A Zn atom (bonded to 4 O; 2.46 Å from the defect) at interstitial H (charge -1; as a hydroxyl; nearest metals Zn at 2.5 Å, Ga at 2.5 Å, Zn at 2.5 Å, Ga at 2.6 Å and Ga at 3.0 Å) in Ga-Zn-O in the amorphous phase (Ga:Zn at. ratio 1:1) was studied in r²SCAN (remark: not checked against measurements; a learned potential made the glass; metals trap two of the electrons; includes a lasting rearrangement of the glass; without the cell's charged background, about 0.2 eV higher per unit of positive charge; with the core hole its sign may differ), where its initial-state Zn 1s binding-energy shift (relative to its element's mean in the defect-free film) equals 0.63 eV and its initial-state Zn 1s binding-energy shift (relative to the same atom without the defect) equals 0.53 eV.
Within r²SCAN, a Zn atom (bonded to 4 O; 3.59 Å from the defect) at an O vacancy (charge 0; the missing O was bonded to 4 Zn; nearest metals Zn at 1.5 Å, Zn at 1.7 Å, Zn at 2.4 Å, Zn at 2.9 Å and Zn at 3.0 Å) in Ga-Zn-O in the amorphous phase (Ga:Zn at. ratio 1:5) (remark: not checked against measurements; a learned potential made the glass; includes a lasting rearrangement of the glass; with the core hole its sign may differ) is found to have an initial-state Zn 1s binding-energy shift (relative to its element's mean in the defect-free film) of -0.38 eV and an initial-state Zn 1s binding-energy shift (relative to the same atom without the defect) of 0.06 eV.